crystal; symmetry; case; method; remark; result
nickel hydride Ni2H; R-3m; +1% uniaxial strain along [0001], other dimensions held; PBE; -; "average DOS within approximately ±0.2 eV of the Fermi level 1.177 states/eV per atom; avg. Fermi velocity v_F 2.140 10⁵ m/s; spin polarization near the Fermi level -54.18 %; maximum site-projected spin moment 0.220 μ_B; strain energy E_s 0.774 meV per atom; applied uniaxial stress (σ > 0 for tension) 3.088 GPa"
sodium gold nitride NaAu2N; P4/mmm; -; RPBE; without LO-TO splitting; highest-frequency Γ mode without LO–TO splitting 406 cm-1
ordered In0.5Sc0.5N; P3m1; -; MACE-MPA-0 (machine-learned potential); without LO-TO splitting; highest-frequency Γ mode without LO–TO splitting 509 cm-1
scandium cadmium indium oxide ScCdInO4; R3m; -3% biaxial strain in the (11-20) plane; PBE; -; V/N 14.0 Å^3/atom